| crystal | space group | method | remark | closest atom–atom distance [Å] |
|---|---|---|---|---|
| ScAu8Ag2 | C2/m, #12 | DFT (r2SCAN) | - | 2.882 |
| gallium tantalate (GaTaO4) | C2/m, #12 | hybrid DFT (HSE06) | - | 1.788 |
| Mg2Pd3Zn4 | C2/m, #12 | DFT (r2SCAN) | - | 2.591 |
| Ta4Nb2C5 | C2/m, #12 | DFT (r2SCAN) | - | 2.133 |
| iron vanadate-IV | - | DFT (PBEsol) | not the ground state | 1.744 |
| TiRuO4 | P21/c | DFT (r2SCAN) | - | 1.926 |
| FrVTe2 | C2/c | DFT (r2SCAN) | - | 2.611 |
| Ba3IrO6 | C2/m, #12 | DFT (r2SCAN) | not the ground state | 1.936 |
| Ba3Cu2Si4 | C2/m, #12 | DFT (r2SCAN) | - | 2.386 |
| K2N2F | C2/m, #12 | DFT (r2SCAN) | - | 1.166 |
| AgIn2Te3I | Cm, #8 | DFT (PBEsol) | - | 2.705 |
| iron platinum (FePt) | C2/m, #12 | DFT (PBEsol) | - | 2.593 |